Calculated properties

Crystal  Space group  System  Method  γ_surf [J m⁻²]
Ca2YIr4Ge4(100) slab  No. 121  -  r²SCAN  1.5
AgMg2AlTe4  I-42m  (001) surface  r2SCAN+rVV10  0.5
HfZrO(010) slab  No. 14  -  r²SCAN  1.9
CaZn2Sb2  P-3m1  (10-12) surface  r2SCAN+rVV10  0.6